Calculated properties

With r2SCAN, we obtain for a chlorine–gallium defect pair (ClC–GaSi) in 4H-SiC in P63mc, no. 186 (ground-state structure at each charge state q) (remark: not checked against measurements) a donor level (+/0) above Ev of 2.00 eV, a pressure coefficient of the (+1/0) transition level relative to the valence band maximum of 5 meV/GPa and a pressure coefficient of the (+1/0) transition level relative to the conduction band, as depth below the CBM of -2 meV/GPa. Calculations on interstitial silver (Ag_i) in HfZrO4 in P-1, no. 2 (alloy with ordered site occupancies) with DD-RSH-CAM (remark: a lower state may be missing; the carriers may be the host's own; less sure for a partly filled d or f shell; this method missed its lab check) yield a triple donor level (3+/2+) above Ev of 1.66 eV, a triple donor level (3+/2+) below Ec of 4.87 eV, a double donor level (2+/+) above Ev of 2.17 eV, a double donor level (2+/+) below Ec of 4.36 eV, a transition level (+/−) above Ev of 5.49 eV and a transition level (+/−) below Ec of 1.04 eV. Calculations on a tin–copper defect pair (Sn_Si–Cu_i) in Si (M_tot = 0 μ_B at q = +1, M_tot = 1 μ_B at q = 0) with DD-r2SCAN yield a donor level (+/0) above Ev of 0.99 eV and a donor level (+/0) below Ec of 0.16 eV. Calculations on Sn on Hf's site next to Ta on Hf's site in monoclinic HfO2 in P21/c (in its lowest form at each charge) with r2SCAN (remark: its two charges lie on unlike sites or axes; not checked against measurements) yield a transition level (+/−) above Ev of 3.56 eV, a pressure coefficient of the (+1/-1) transition level relative to the valence band maximum of 45 meV/GPa and a pressure coefficient of the (+1/-1) transition level relative to the conduction band, as depth below the CBM of -40 meV/GPa.